Experiment gives unstrained Si3N4 (β, P63/m) a = 7.602, c = 2.907 Å and a density of 3.187 g/cm³ (X-ray density). beta-Si3N4 [P63/m] (+1% biaxial strain in the (11-20) plane) was studied in GGA-PBEsol, where its lattice constant a equals 7.670 Å, its lattice constant c equals 2.940 Å, its density equals 3.137 g/cm³, its mean distance to the nearest neighbour equals 1.741 Å, its shortest distance from Si to its first shell of neighbours equals 1.737 Å and its longest distance from Si to its first shell of neighbours equals 1.754 Å.

ordered ZnS₀.₅Te₀.₅ [#156] (-0.75% uniaxial strain along [1-100]) was studied in Stillinger-Weber (force field), where its volume equals 24.1 Å³ per atom.

Within MACE-MPA-0 (machine-learned potential), Zr₂HfSiO₈ [#21] is found to have a volume of 13.1 Å³ per atom.

GaMn₃N [#221] was studied in GGA-PBEsol, where its density of states within about 0.2 eV of the Fermi level equals 0.668 states/eV per atom, its spin polarisation near the Fermi level equals -27.95 %, its shear modulus (Hill average) equals 150.6 GPa, its Young's modulus (Hill average) equals 379.1 GPa, its elastic constant C11 equals 520.5 GPa and its elastic constant C12 equals 132.7 GPa.